Simulation summary

- tetragonal ordered In$_{0.2}$Ga$_{0.8}$As (I$\bar{4}$, #82): revTPSS formation energy -0.3 eV/atom
- monoclinic AgTaW$_{3}$ (Cm, #8), uniaxially strained by +2% along [001]: r2SCAN average volume per atom 17 Å3/atom